Calculated properties

amorphous phase of InGaZnO₄ (270 K/ps quench), O atom (bonded to 3 Ga at 1.80 to 1.99 Å), pristine, quenched model 7; LAK on r2SCAN geometries (remark: such values missed their lab check; a learned potential made the glass); electric quadrupole coupling constant C_Q of the O-17 nucleus: 4.22 MHz